Calculated properties

MACE-MPA-0 (machine-learned potential) predicts that MoGeSi in Pmn2<sub>1</sub> has a formation energy of -0.27 eV atom⁻¹.